amorphous form of InGaZnO4, O atom (bonded to 1 In, 1 Ga and 2 Zn; 3.78 Å from the defect) at interstitial H (charge +1; as a hydroxyl; nearest metals Ga at 2.3 Å, In at 2.6 Å, Ga at 2.6 Å, Zn at 2.7 Å and Ga at 2.9 Å) by LAK on r2SCAN geometries (remark: such values missed their lab check; a learned potential made the glass) => quadrupole coupling C_Q of ¹⁷O -2.64 MHz